DFT-LDA gives monoclinic Ti₄CoAl₃ (Cm) a near-Fermi-level density of states (DOS, window half-width ≈ 0.2 eV) of 0.986 states/eV per atom. r2SCAN meta-GGA gives the tetragonal SrCa₂Ga₂ (101) surface (P4/mbm) (t_film = 7.7 Å) (remark: doubtful) a near-Fermi-level density of states (DOS, window half-width ≈ 0.2 eV) of 0.583 states/eV per atom.